Computed values

PBEsol on HSE06 geometries gives the Cu_{i}-Al_{Si} complex in α-quartz SiO2 (P3221, No. 154) (charge -1, spin 1/2, about C2 symmetry, nucleus: Si with 4 O at 1.65 to 1.72 Å and 1 Cu at 2.30 Å, 2.3 Å from the atom with the most spin) (remark: this charge is never the stable one; the isotropic part lacks core polarization) a Si-29 contact hyperfine constant of -261 MHz and an axial spin-dipolar term b of the ²⁹Si A-tensor (A∥ = a_iso + 2b) of -16.9 MHz. r²SCAN gives an O atom (bonded to 3 In and 1 Ga; 2.47 Å from the defect) at interstitial H (charge -1; as a hydroxyl; nearest metals Zn at 2.4 Å, Zn at 2.5 Å, In at 2.6 Å, In at 2.8 Å and In at 3.0 Å) in In-Ga-Zn oxide (amorphous, 2:1:1 metal atomic ratio) (remark: such values missed their lab check; a learned potential made the glass; metals trap two of the electrons, and in HSE06 such forms are almost never as stable as charge +1) a ¹⁷O quadrupolar coupling constant C_Q of 3.27 MHz and an electric field gradient asymmetry parameter of 0.75. scalar-relativistic LDA predicts that a single gas-phase pair of neutral Zn and Zr atoms (energy: CM frame, scattering: classical, potential: repulsive part, state: lowest found) (remark: not checked against measurements) has a σm at 100 eV of 4.05 Å², a σm at 300 eV of 2.50 Å², a σm at 1000 eV of 1.39 Å² and a σm at 3000 eV of 0.745 Å². vdW-DF2 gives BCl3 adsorbed on the clean W(110) surface (not dissociated, surface concentration 0.88E14 cm-2) (remark: the same calculation in r2SCAN+rVV10 missed its lab check; at best metastable, as a reacted form is lower in r2SCAN+rVV10) an adsorption energy E_ads (negative = exothermic) of -1.08 eV. harmonic transition-state theory on optB88-vdW//rev-vdW-DF2 gives AlH2F* dissociation to AlH2* + F* at the (110) surface of molybdenum (remark: the same calculation in rev-vdW-DF2 missed its lab check on barriers) a decadic logarithm of the forward rate coefficient in s⁻¹ at 200 °C of 2.2, a decadic logarithm of the forward rate coefficient in s⁻¹ at 300 °C of 4.0, a decadic logarithm of the forward rate coefficient in s⁻¹ at 400 °C of 5.3, a log10(k_rev/s⁻¹) at 300 °C, per site at unit coverages of 10.3 and a log10 of the reaction probability per incident gas molecule at 300 °C of 0.0. r²SCAN predicts that an O atom (bonded to 3 In; 3.87 Å from the defect) at interstitial H (charge -1; as H on metal; nearest metals Ga at 1.6 Å, Zn at 1.8 Å, Zn at 2.5 Å, Ga at 2.6 Å and Zn at 2.7 Å) in a-InGaZnO4 obtained at a quenching rate of 3 K ps⁻¹ (remark: not checked against measurements; a learned potential made the glass; usually not the lowest form at this charge; without the cell's charged background, about 0.2 eV higher per unit of positive charge; with the core hole its sign may differ) has an O 1s XPS binding energy shift (initial-state approximation) referenced to the mean of all O sites in the defect-free film of -0.64 eV and an O 1s binding energy shift in the initial-state approximation, relative to the same atom without the defect of 0.08 eV. DD-r2SCAN + one-dimensional multiphonon theory with HSE06 coupling gives Sb on Ga's site in wurtzite GaN (P63mc) (net spin 1 μB at charge +1 and 0 μB at charge 0) (remark: one vibration describes it poorly; near or past the s-wave limit, so it only shows fast capture; such values missed their lab check badly, and real capture can be far faster) a direct multiphonon electron capture cross-section at 300 K, charge state +1 of 5.9e-12 cm². PBEsol + Boltzmann transport gives Al-terminated L12 Al3Sc(100) under a thin melt-quenched SiO2 layer (surface cell of 134 Å², layer of 38 atoms/nm², ensemble average over 2 samples) (remark: the same calculation in r2SCAN missed its lab check on pure metals; a learned potential made the layer) a diffuse scattering fraction 1 - p (0 for specular scattering) of 0.694 and a thickness-normalized surface resistivity contribution, Δρ·t per surface, thick film of 18.47 μΩ cm nm. r²SCAN gives an O atom (bonded to 3 In; 3.79 Å from the defect) at an O vacancy holding one H (charge -1; as H on metal; the missing O was bonded to 3 In; nearest metals In at 1.9 Å, In at 2.0 Å, In at 2.4 Å, In at 2.7 Å and Zn at 4.0 Å) in a-In-Zn-O (cation ratio In:Zn = 5:1) (remark: such values missed their lab check; a learned potential made the glass; the structure isn't a minimum in HSE06; it may ionize in a larger cell; metals trap two of the electrons, and in HSE06 such forms are almost never as stable as charge +1) a ¹⁷O quadrupolar coupling constant C_Q of 7.37 MHz and an electric field gradient asymmetry parameter of 0.26. PBEsol on HSE06 geometries gives Ge on Zr's site in monoclinic ZrO2 (P21/c) (charge -1, spin 1/2, about C1 symmetry, nucleus: Zr with 7 O at 2.04 to 2.28 Å, 3.65 Å from the atom with the most spin) (remark: this charge is never the stable one; the isotropic part is numerically unsure by about 3 MHz; the isotropic part lacks core polarization) a ⁹¹Zr Fermi contact term A_iso of -6.18 MHz. r²SCAN predicts that a Ga atom (neighbours O at 1.82, 1.83 and 1.86 Å; nearest metal Zn at 2.84 Å; 1.65 Å from the defect) with the most spin in its sphere at an O vacancy (charge +1; the missing O was bonded to 1 In, 1 Ga and 1 Zn; nearest metals Ga at 1.6 Å, Zn at 1.7 Å, In at 2.3 Å, Zn at 3.4 Å and In at 3.5 Å) in amorphous In-Ga-Zn oxide (In:Ga:Zn = 5:1:3) (remark: not checked against measurements; a learned potential made the glass; it may ionize in a larger cell; this method's Ga and In couplings were 30 to 70% too small in two measured radicals; the isotropic part lacks core polarization; this form is never the stable one in HSE06) has an A_iso(⁶⁹Ga) of 1157 MHz, a ⁶⁹Ga principal HFCC (smallest in magnitude) of 1095 MHz, a principal value of A(⁶⁹Ga) with the second-largest magnitude of 1097 MHz and a largest-magnitude principal value of the ⁶⁹Ga hyperfine tensor of 1278 MHz. B2GP-PLYP-D3(BJ)//ωB97X-D3(BJ) predicts that dissociative electron capture by gaseous RhCl(PF3) to give Rh(PF3)⁻ and atomic chlorine (remark: not checked against measurements; a ground state's spin is unsure) has a thermodynamic threshold energy at 0 K of 1.31 eV. transition-state theory on rev-vdW-DF2//r2SCAN+rVV10 predicts that the reaction Ru(tmm)(CO)3 → Ru(tmm)(CO)2* + CO* (Ru(tmm)(CO)3 = tricarbonyl(trimethylenemethane)ruthenium) at a full inhibitor layer of diethyl sulfide (bound by Et2S → C4H9S* + ½ H2; 2.7 per nm²), less one molecule per cell, on bare copper(111) (surface cell area 1.48 nm², p = 10 Pa) (remark: not checked against measurements; the inhibitors move aside, over an unknown barrier; the product can fall back, so it assumes a further step that takes 1 s; with estimated vibrations) has a log10 of the net rate per site in s⁻¹ at 150 °C, for this reaction in the absence of competing ones of -7.2, a log10 of the net rate per site in s⁻¹ at 250 °C, for this reaction in the absence of competing ones of -8.4 and a log10 of the net rate per site in s⁻¹ at 350 °C, for this reaction in the absence of competing ones of -9.1. a collision-limit estimate on PBE0-D3(BJ) gives the gas-phase reaction TeH(NMe2) → TeH + NMe2 (remark: not checked against measurements; spin-orbit coupling is treated only roughly) an upper-bound log10 k(p→∞) at 200 °C, with k in s⁻¹ of 0.6, an upper-bound log10 k(p→∞) at 300 °C, with k in s⁻¹ of 3.6 and an upper-bound log10 k(p→∞) at 400 °C, with k in s⁻¹ of 5.7. HSE predicts that a Li_{i} center in cubic Sc2O3 (Ia-3, No. 206) has a nearest-neighbour Li–O distance, charge state +1 of 1.78 Å and a nearest-neighbour Li–O distance, charge state 0 of 1.76 Å. optB86b-vdW gives a parallel bilayer of InSe sliding from AbbA BccB to AbbA CaaC stacking (at -4% biaxial strain, sites lettered from the bottom, anions in capitals) (remark: not checked against measurements; sensitive to the choice of valence shells) a formation energy of a shear domain wall within the FK model of 0.601 eV/nm, a tensile DW energy (FK model) of 1.050 eV/nm and a domain wall (DW) width (tensile type, Frenkel-Kontorova estimate) of 6.64 nm.